Calculated properties

rev-vdW-DF2 gives the Si(CH$_3$)$_2$ adsorbate on Ru(0001) (remark: this method missed its lab check) a formation energy relative to CH$_4$(g), SiH$_4$(g) and H$_2$(g) of -1.03 eV.
HSE06 predicts that a substitutional chlorine impurity (Cl_O) in low-density (4.75 g cm⁻³) amorphous InGaZnO$_4$ (on O site, pre-defect bond distances to Ga/Zn/Zn = 1.80/1.91/2.10 Å, E$_C$ − E$_F$ = 0, w.r.t. ½Cl$_2$ and ½O$_2$) (remark: a learned potential made the glass; not checked against measurements; one site in one model) has a ΔE$_f$ (charge +1) of 1.21 eV and a ΔE$_f$ (charge -1) of 1.98 eV.
rev-vdW-DF2 predicts that the W(CH$_3$)$_2$ adsorbate on W(110) (remark: this method missed its lab check) has a formation energy E$_f$ with respect to solid tungsten and gaseous CH$_4$ and H$_2$ of 0.87 eV.
r²SCAN+rVV10//rev-vdW-DF2 gives the CCHCHCCCH$_2$CC adsorbate on Ir(211) (remark: the same calculation in rev-vdW-DF2 missed its lab check) a ΔE$_{form}$ (ref. CH$_4$(g) and H$_2$(g)) of 8.88 eV.
optB88-vdW//rev-vdW-DF2 gives CH$_3$CHCH$_3$/MoSi$_2$(110) (tetragonal phase, Mo/Si-terminated) (remark: the same calculation in rev-vdW-DF2 missed its lab check) a ΔE$_{form}$ (ref. CH$_4$(g) and H$_2$(g)) of 1.44 eV.
HSE06 gives interstitial H in the HfO$_2$/Si(001) interface region (0.6 Å into the Si from interface 1, the upper (001) face of Si against HfO2, bonded to 1 O at charge +1, bonded to 1 Hf + 1 Si at charge -1, Fermi level at the VBM of Si, against H2 molecules) (remark: one site in one model; not checked against measurements) a ΔE$_f$, charge state 0 of 1.23 eV and a ΔE$_f$, charge state -1 of 1.72 eV.
optB88-vdW//rev-vdW-DF2 gives COOH adsorbed on the Mo(110) surface precovered with 10.7 × 10^14 O atoms/cm² (simulation cell of 1.12 nm² in the surface plane) (remark: the same calculation in rev-vdW-DF2 missed its lab check on clean surfaces; the layer has a lower arrangement that the search missed) a formation energy relative to H$_2$O(g), CH$_4$(g) and H$_2$(g) of 0.64 eV and a ΔE$_{ads}$ relative to the clean surface (positive = weaker adsorption) of 0.13 eV.
RPBE//rev-vdW-DF2 gives the CHCHCHCCHC adsorbate on Rh(111) (remark: the same calculation in rev-vdW-DF2 missed its lab check) a ΔE$_{form}$ (ref. CH$_4$(g) and H$_2$(g)) of 8.20 eV.
HSE06 (relaxed in HSE06) gives substitutional F at the O site in a-InGaZnO with In:Ga:Zn = 1:2:1 (in place of O that was bonded to Ga at 1.95 and 1.98 Å, Zn at 2.03 Å and In at 2.16 Å, Fermi energy at the conduction band edge, with respect to ½F$_2$ and ½O$_2$) (remark: a learned potential made the glass; not checked against measurements; one site in one model; the ion has left its site, so it's more like an interstitial near a neutral vacancy) a ΔE$_f$ (charge -1) of 0.63 eV.
HSE06 (relaxed in HSE06) predicts that F on O's site in amorphous In-Zn oxide (In:Zn = 1:5) (at an O site originally bonded to Zn at 1.96 Å, Zn at 1.98 Å, Zn at 2.00 Å, In at 2.23 Å, Fermi level at the conduction band minimum, against ½F2 and ½O2) (remark: a learned potential made the glass; not checked against measurements; one site in one model) has a ΔE$_f$ (charge +1) of -0.95 eV and a ΔE$_f$ (charge -1) of 1.18 eV.
rev-vdW-DF2 gives RuH2 adsorbed on Al-terminated RuAl(100) (remark: this method missed its lab check) a ΔE$_f$ vs. Ru(s) and H$_2$(g) of 0.10 eV.
rev-vdW-DF2 predicts that CHCHCHC on (010)-oriented NiSi with a mixed Ni/Si terminating layer (crystal axes chosen so that b < a < c) (remark: this method missed its lab check; the surface itself rearranges) has a ΔE$_{form}$ (ref. CH$_4$(g) and H$_2$(g)) of 3.82 eV.
optB88-vdW//rev-vdW-DF2 gives the CH$_3$NC(CH$_3$)NC adsorbate on the Al/Ni-terminated NiAl(110) facet (remark: the same calculation in rev-vdW-DF2 missed its lab check) a formation energy relative to CH$_4$(g), NH$_3$(g) and H$_2$(g) of 4.68 eV.